Simulation summary

RbZnCrF₆ (space group P312, trigonal) by LDA → net spin moment 0.3 μB/atom
Cu2Sb-type MnAlGe (space group P4/nmm), -1% uniaxial strain along [100] by optB88-vdW → net spin moment 0.6 μB/atom; vs measured: unstrained MnAlGe (Cu2Sb type, P4/nmm): saturation moment per atom = 0.567 μB
Fe₄CoAl₂ (space group R-3m, rhombohedral) by PBEsol → net spin moment 1.1 μB/atom
VSn₂PtSe₈ (space group P3m1, trigonal), ε = +1.6% along [0001], all other strain components zero by PBEsol → net spin moment 0.1 μB/atom
Ce₂CuRuSi₂ (space group P-4m2, tetragonal), (001) biaxial strain, ε = -1.5% by r²SCAN → net spin moment 0.4 μB/atom
CmPt2 (space group Fd-3m), at 12 GPa by r²SCAN → net spin moment 2.3 μB/atom
VWS₃Se (space group P3m1, trigonal), under 4 GPa by LDA → net spin moment 0.0 μB/atom
ordered NiMo₀.₇₅W₀.₂₅O₄ (space group C2, monoclinic) by HSE12 → net spin moment 0.3 μB/atom